DFT results

- RbCaIBr₂ [#99]: r²SCAN+rVV10 volume 39.4 Å³/atom
- ScTiCoRu [#99]: r2SCAN meta-GGA Sc 3d contribution to N(EF) in states per eV per Sc atom 0.24, Ti 3d contribution to N(EF) in states per eV per Ti atom 0.28, Co 3d contribution to N(EF) in states per eV per Co atom 0.16, Ru 4d contribution to N(EF) in states per eV per Ru atom 0.15
- K2Eu2BiSb [P4mm]: r²SCAN+rVV10 theoretical E_gap 0.18 eV
- MgFe2NiC [P4/mmm]: r2SCAN meta-GGA magnesium electric field gradient (Vzz) -0.59 ×10²¹ V/m², EFG asymmetry (Mg) 0.74, absolute value of the nuclear quadrupole coupling constant of magnesium 2.85 MHz, highest ν_NQR(Mg) 0.787 MHz, iron electric field gradient (Vzz) -10.4 ×10²¹ V/m², EFG asymmetry (Fe) 0.36
- Sc₃CoGa₂ [#62]: r2SCAN meta-GGA average Bader volume of Sc 12.6 Å³, average Bader volume of Co 19.6 Å³, average Bader volume of Ga 27.2 Å³
- TiMnFeGe [#216]: r2SCAN meta-GGA titanium 3d occupation number per atom 3.1, occupied Ti 3d band center relative to the Fermi level -2.13 eV, manganese 3d occupation number per atom 5.7, occupied Mn 3d band center relative to the Fermi level -3.02 eV, iron 3d occupation number per atom 6.8, occupied Fe 3d band center relative to the Fermi level -2.68 eV
- Ni₅InAl₄ [#123]: r2SCAN meta-GGA 400–700 nm absorption cross section per volume of a sphere in water in the small-particle limit 19 μm²/μm³, 700–1350 nm absorption cross section per volume of a sphere in water in the small-particle limit 10 μm²/μm³
- Mn₃Cr₂Sn(PO₄)₆ [#1]: r²SCAN+U electron DOS mass mde 4.7 m_0, NC (300 K) 2.5e+20 cm^-3, energy of the next same-spin conduction band above the lowest conduction band 0.26 eV, hole effective mass 21 m_0, hole density-of-states effective mass 11 m_0, effective DOS Nv (T = 300 K) 9.1e+20 cm^-3